r2SCAN molecular dynamics predicts that the recoil ejection of Si(CH3) from the surface of α-cristobalite SiO2(101) with 4.9 Si-CH3 per nm² (single trajectory, recoil energy 27.35 eV, whole Si(CH3) group kicked along the outward surface normal, 3 Si–O bonds to the surface, group's Si atom 2.42 Å below the topmost atom, 1.63 nm² cell, 0 K) has a polar emission angle of SiO on clearing the surface of 29 °, a lateral center-of-mass kinetic energy of SiO upon detachment from the surface of 0.10 eV, an E_kin (rot. + vib.) of the outgoing SiO as it escapes the surface of 0.15 eV, a lattice kinetic energy as the departing SiO clears the slab of 3.76 eV and a Δr_max of the slab atoms as the ejected SiO comes clear of 2.06 Å.
r²SCAN gives an O atom (neighbours Ga at 1.90 Å (which has 4 O), Ga at 1.97 Å (3 O), In at 2.13 Å (5 O), In at 2.24 Å (4 O); 3.14 Å from the defect) at an O vacancy holding one H (charge -1; as H on metal; the missing O was bonded to 1 In and 2 Ga; nearest metals Ga at 2.0 Å, Ga at 2.2 Å, In at 2.3 Å, In at 2.8 Å and In at 3.5 Å) in amorphous In-Ga mixed oxide with a molar In-to-Ga ratio of 1:1 (remark: such values missed their lab check; a learned potential made the glass; metals trap two of the electrons, and in HSE06 such forms are almost never as stable as charge +1; includes a lasting rearrangement of the glass) a ¹⁷O quadrupolar coupling constant C_Q of 2.27 MHz and a quadrupolar asymmetry parameter ηQ of 0.37.
r2SCAN molecular dynamics gives the recoil ejection of H2O from the surface of initially clean a-InGaZnO4 carrying 7.7 HF per square nanometre (1.16 nm² cell, 0 K, one simulation of a 1.765 eV kick along the outward normal to the whole H2O unit, which is anchored by 1 O-Zn bond and whose O sits 0.65 Å below the top atom) (remark: may be off, as the trajectory didn't conserve energy well; a learned potential made the glass) a vertical displacement of H2O at 13.3 fs of 0.55 Å, a vertical displacement of H2O at 26.8 fs of 1.01 Å, a vertical displacement of H2O at 44.8 fs of 1.54 Å, a vertical displacement of H2O at 64.3 fs of 2.03 Å, a vertical displacement of H2O at 85.3 fs of 2.52 Å and a vertical displacement of H2O at 109.3 fs of 3.03 Å.
rev-vdW-DF2 predicts that an ordered monolayer of the alcohol C10H5F17O (R-OH → RO* + H*, R = 1H,1H,2H,2H-perfluorodecyl, H* on a surface anion) on bare (10-10)-oriented GaN surface (surface density 2.03 molecules per nm², 1 in each cell) (remark: not checked against measurements) has a grafting energy per molecule from the vapour onto the ungrafted surface (favourable when negative) of -3.15 eV and a grafting energy per unit area from the vapour onto the ungrafted surface (negative = favourable) of -6.4 eV/nm².
PBEsol ΔSCF on HSE06 geometries gives a Si atom (bonded to 4 O at 1.56 to 1.81 Å; 3.0 Å from the defect's centre; 4.8 Å into the amorphous SiO2 from the interface at the C face (000-1) of 4H-SiC) at an O vacancy (charge +2; 2.5 Å into the amorphous SiO2 from the interface at the C face (000-1) of 4H-SiC) in a stack of SiO2 on the basal planes of 4H-SiC (remark: atoms' shifts narrowly missed their lab check; one small model of the interface; atoms move off their sites; a final state kept from drawing electrons into an empty level; the frozen core made Si's shifts 12% too large in test molecules; includes this model's interface dipole) a final-state shift ΔE_final(Si 2p) vs. the mean line inside defect-free 4H-SiC of 1.47 eV.
RPBE//rev-vdW-DF2 gives the reaction SiCl* → Cl* + Si* on Si-terminated tetragonal WSi2(112) precovered with 14.5 Si per nm² (lateral cell area: 1.24 nm²) (remark: not checked against measurements; the surface itself rearranges; the layer rearranges into a lower form than its reference; the search may have missed a lower arrangement of the layer) a reaction energy for separately adsorbed reactants and products of -0.16 eV.
harmonic transition-state theory on r2SCAN+rVV10//rev-vdW-DF2 predicts that *(CH3)3CNH2 → *CH3C(CH2)(CH3)NH2 + *H on Rh(111) predosed with fluorine to 9.9 atoms nm⁻² (lateral cell area: 1.01 nm²) (remark: the same calculation in rev-vdW-DF2 missed its lab check on clean surfaces' barriers; the slab's lower magnetic state isn't used; may be too fast, as any rise to the separated fragments isn't counted) has a log10 k_fwd (s⁻¹) at 200 °C of 8.2, a log10 k_fwd (s⁻¹) at 300 °C of 9.0 and a log10 k_fwd (s⁻¹) at 400 °C of 9.5.
rev-vdW-DF2 gives a parallel bilayer of CdI2-type ZnBr2 on ZrS2 midway between AbC AbC and AbC BcA stacking (site letters run upward, cations lowercase and anions uppercase, layers constrained to equal in-plane lattice constants) (remark: not checked against measurements; sensitive to the choice of valence shells) a stacking energy relative to AbC AbC of 17.36 meV per unit cell and a d_int (distance between the layers' facing atomic planes) of 3.218 Å.
r²SCAN gives an In atom (neighbours O at 2.11, 2.19, 2.24, 2.39 and 2.45 Å; H at 1.77 Å; nearest metal In at 3.30 Å; 1.77 Å from the defect) at an O vacancy holding two H (charge 0; as two H on metals; the missing O was bonded to 2 In and 1 Zn; nearest metals Zn at 1.9 Å, In at 2.2 Å, In at 2.4 Å, Zn at 3.2 Å and In at 3.4 Å) in amorphous In-Zn mixed oxide with a molar In-to-Zn ratio of 5:1 (remark: such values missed their lab check, which had only other elements; a learned potential made the glass; the structure isn't a minimum in HSE06) a ¹¹⁵In C_Q of -397 MHz and a quadrupolar asymmetry parameter ηQ of 0.15.
r2SCAN ΔSCF gives the Sn-Te pair (Sn(Si)–Te(Si)) in Si (charge 0, atom: Si with 3 Si at 2.33 to 2.34 Å and 1 Te at 2.63 Å, 2.6 Å from the defect) (remark: such values missed their lab check; one k-point can split like atoms by about 0.3 eV; the frozen core may make Si's shifts 10 to 20% too large) an initial-state contribution to the Si 2p core-level shift relative to the perfect crystal of 0.62 eV.
HSE gives a regular Si-Si bond with added N near the interface of Si4O5N2 on Si(001) (0.1 Å into the amorphous Si4O5N2 from interface 2) (remark: one site in one model; a lower state of another sort isn't counted; not checked against measurements) an energy of passivation with N2 molecules as the source or sink of atoms (EF midway between the Si VBM and CBM, negative if exothermic) of -0.81 eV and a passivation energy with NH3, releasing 3/2 H2 (negative if exothermic, Fermi level at Si midgap) of 0.30 eV.
PBEsol on r2SCAN geometries predicts that vacancy-mediated Bi diffusion in VN in P-6m2 (substituting for V, as a complex with a vacant V site) (remark: the same calculation in r2SCAN missed its lab check; a structure wasn't relaxed in its final electronic state) has a diffusion activation energy at constant vacancy concentration of 2.07 eV.
transition-state theory with Eckart tunneling on r2SCAN-D4//ωB97X-D3(BJ) gives the gas-phase reaction Pt(CH3)Cl(CO)2 + HCl → PtCl2(CO)2 + CH4 (remark: the same calculation in ωB97M-V missed its lab check on rates) a log10 rate constant (cm3 molecule-1 s-1, 100 °C, high-P limit) of -28.7, a log10 rate constant (cm3 molecule-1 s-1, 200 °C, high-P limit) of -25.4, a log10 rate constant (cm3 molecule-1 s-1, 300 °C, high-P limit) of -23.3 and a log10 rate constant (cm3 molecule-1 s-1, 400 °C, high-P limit) of -21.7.
r2SCAN+rVV10 gives a parallel bilayer of Bi2Se3 sliding from AbCaB CaBcA to AbCaB AbCaB stacking (site order: bottom to top, uppercase = anion) a lattice constant set equal to that of the freestanding monolayer of 4.127 Å.
DD-r2SCAN gives the Si-vacancy pair (Si(Zn)–V(O)) in ZnO (overall spin moment 1 μB when the defect charge is +3, 0 μB when it is +2) (remark: one charge is never the lowest (negative U); the pair isn't bound at some charges; such values missed their lab check) a vertical luminescence energy for conduction-band electron capture, initial defect charge +3 of 0.61 eV, a vertical optical ionization energy, electron to the conduction band, initial charge state +2 of 2.73 eV, a photon energy of vertical emission on hole capture at charge +2, if radiative of 0.62 eV and a vertical photoionization energy for hole emission from charge state +3 of 2.74 eV.
DD-r2SCAN gives a Re atom occupying an Al lattice site (Re(Al)) in alpha-Al2O3 in R-3c (most stable configuration of each charge state) (remark: not checked against measurements) an Ω_rel at q = 0 of 8.7 Å³.
r2SCAN ΔSCF predicts that the metal atom (of those within 4 Å) whose 1s level changes most at interstitial H (charge +1) in amorphous In-Ga mixed oxide with a molar In-to-Ga ratio of 1:5 (remark: not checked against measurements; a learned potential made the glass; some sites include a lasting rearrangement of the glass) has a 1-sigma scatter of the Ga 2p core-electron binding energy shift (ΔCEBE) across 24 sites where the atom concerned is gallium of 0.27 eV and a 1-sigma scatter of the In 3d core-electron binding energy shift (ΔCEBE) across 8 sites where the atom concerned is indium of 0.25 eV.
r2SCAN-D4//ωB97X-D3(BJ) gives the gas-phase dissociation Y(NMe2)2(OH) → Y(NMe2)(OH) + NMe2 (remark: not checked against measurements) a bond cleavage energy at 0 K of 3.25 eV.
RPBE//rev-vdW-DF2 gives the dissociation of adsorbed CH2CH(O)CCH into adsorbed CHCCH(CH)O and H on Ir(100) (remark: not checked against measurements) a reaction energy for separately adsorbed reactants and products of -0.12 eV.
optB86b-vdW on r2SCAN geometries gives vacancy-mediated Y diffusion in Ti3SiC2 in P6_3/mmc (substituting for Si, as a complex with a vacant Si site) (remark: the same calculation in r2SCAN missed its lab check; diffusion in real samples may be far faster) an activation energy for diffusion including the vacancy formation energy relative to bulk silicon of 3.32 eV.
r2SCAN+rVV10 on rescaled PBEsol geometries predicts that the (7 11 9) surface of TiN in Fm-3m (unreconstructed, vicinal to N-ended (111), second lowest-energy edge termination in PBEsol at midway chemical potentials, whose least coordinated atom is N with 2 neighbours, stoichiometric) (remark: not checked against measurements; a single point with large forces left, so relaxing it would change the energy; may include a rearrangement that the flat terrace's cell can't make) has an E_surf (chemical potentials midway between the pure elements' limits) of 3.73 J/m².
r²SCAN gives an O atom (bonded to 3 In; 3.48 Å from the defect) at interstitial H (charge -1; as a hydroxyl; nearest metals In at 2.5 Å, In at 2.6 Å, In at 2.8 Å, In at 2.8 Å and In at 3.0 Å) in amorphous In2O3 (remark: not checked against measurements; a learned potential made the glass; it may ionize in a larger cell; metals trap two of the electrons, and in HSE06 such forms are almost never as stable as charge +1; includes a lasting rearrangement of the glass; without the cell's charged background, about 0.2 eV higher per unit of positive charge; with the core hole its sign may differ) a ΔEB(O 1s, initial state) with respect to the pristine-film O average of -0.18 eV and a defect-induced initial-state shift in the O 1s binding energy of the same atom of 0.22 eV.
r2SCAN+rVV10//rev-vdW-DF2 gives TaF5 adsorbed on the C2H5-precovered Al-terminated Al3Ta(110) surface (5.0 C2H5/nm²) (lateral cell area: 1.4 nm²) (remark: a rough estimate, and no saddle; the path's top lies elsewhere) an energy cost of forcing the molecule through the layer, with respect to the gas of 0.35 eV.
r²SCAN gives P solute at the Σ7(321)[-111] STGB of fcc Cu (1 solute atom per 0.96 nm²) (remark: this method missed its lab check) an energy change on moving the solute from a substitutional site in bulk Cu to the most stable segregation site of -0.90 eV.
rev-vdW-DF2 gives the elementary step acac* + H2O2* -> Hacac* + OOH* on the Pt(111) surface (Hacac: acetylacetone (enol), acac: acetylacetonate) (remark: not checked against measurements) a reaction energy for separately adsorbed reactants and products of -0.14 eV.
DD-RSH-CAM gives a Cu atom occupying an Al lattice site (Cu(Al)) in Al2SbAs in P-4m2 (chemically ordered alloy) a r_min(Cu–As), charge state q = 0 of 2.41 Å, a Δr(Cu) from the lattice site, q = 0 of 0.19 Å, a r_min(Cu–As), charge state q = -1 of 2.43 Å, a Δr(Cu) from the lattice site, q = -1 of 0.12 Å, a r_min(Cu–As), charge state q = -2 of 2.43 Å and a Δr(Cu) from the lattice site, q = -2 of 0.09 Å.
RPBE//r2SCAN+rVV10 predicts that the etch step (*N)2SiF2 + HBr(g) → (*N)SiBrF2 + *NH (HBr breaking the Si-N back bond; once the site has reacted with 1 HF; the site also has a dative bond to *NH2) on β-Si3N4(0001) with surface densities of 6.0 NH2/nm² and 6.0 NH/nm² (A = 1.50 nm² per surface cell) (remark: not checked against measurements; a proton is already shared or passed in the adsorbed state) has a reactant adsorption energy before reaction (negative means binding) of -0.79 eV.
LAK on r2SCAN geometries gives an O atom (bonded to 1 In and 2 Ga; 3.66 Å from the defect) at an O vacancy with one H 3.7 Å away (charge -1; as H on metal; the missing O was bonded to 1 In, 1 Ga and 1 Zn; the metals nearest to the vacant site are In at 2.2 Å, In at 2.6 Å, Ga at 3.3 Å, Zn at 3.6 Å and Ga at 3.8 Å) in amorphous InGaZnO_x (In/Ga/Zn molar ratio 2/1/1) (remark: such values missed their lab check; a learned potential made the glass; it may ionize in a larger cell; metals trap two of the electrons, and in HSE06 such forms are almost never as stable as charge +1; includes a lasting rearrangement of the glass) a ¹⁷O quadrupolar coupling constant C_Q of 5.10 MHz.
HSE gives gallium substituting for aluminum near the interface of amorphous Al2O3 on amorphous InGaZn4O7 (within a-Al2O3, 1.0 Å beyond interface 2, first shell of 5 O) (remark: one site in one model) a net spin polarization N↑ − N↓ in charge state 0 of 0.00 μB, a closest-neighbor bond length of the Ga atom, to O, charge state 0 of 1.839 Å and an IAO-based partial atomic charge on Ga at total charge 0 of 1.10 e.
rev-vdW-DF2 gives HCl* → Cl* + H* on Cl-precovered Ru(0001) (6.9 Cl atoms/nm²) (lateral cell area: 1.02 nm²) (remark: this method missed its lab check on clean surfaces' barriers; the saddle is mainly another motion than the bond's breaking) a reverse Ea relative to isolated adsorbed products of 0.99 eV.
binary-encounter-Bethe (BEB) theory on G0W0 levels//ωB97X-D3(BJ) gives gaseous Pd(acac) (name: (acetylacetonato)palladium) (remark: not checked against measurements) a peak electron-impact total ionization cross section (TICS) of 23.5 Å² and an electron ionization (EI) cross-section peak energy of 78 eV.
HSE predicts that a F atom occupying a C lattice site next to a vanadium atom occupying a Si lattice site in 4H-SiC (most stable configuration of each charge state) (remark: not checked against measurements) has a minimum eigenvalue of the elastic dipole tensor P(q = +2), electron chemical potential at the VBM (positive for a defect that expands the host) of 4.6 eV, a P2 (principal elastic dipole components ordered P1 ≤ P2 ≤ P3, positive = expansive), q = +2, EF = E_VBM of 15.1 eV and an elastic dipole tensor, max. principal value (q = +2, EF at VBM, > 0 for expansion) of 15.5 eV.